Computed values

| Formula | Space group | System | Functional | a_iso(¹¹B) [MHz] | Axial part b of the boron-11 hyperfine tensor (where A∥ = a + 2b) [MHz] | e²qQ/h for ¹¹B [MHz] | Atomic spin population (Voronoi partitioning) [electrons] |
|---|---|---|---|---|---|---|---|
| h-BN | P6₃/mmc | Be–Be defect pair (Be_B–Be_B), at the measured lattice, charge -1, spin 1/2, about C2 symmetry, nucleus: B with 3 N at 1.41 to 1.44 Å, 1.41 Å from the atom with the most spin | PBEsol on HSE06 geometries | -16.7 | 2.60 | 3.57 | 0.009 |